Calculations on TS3 for Si–N cleavage in Si(OH)<sub>3</sub>-NHSiF<sub>3</sub> (Si3N4 cluster model) by H<sub>3</sub>PO<sub>4</sub> in water (3 further explicit waters, etchant at 1 mol/L, associative path; at this point: H transfer) with B3LYP-D4/C-PCM yield a r(Si–N_leaving) of 1.912 Å and an imaginary frequency magnitude of 985 1/cm.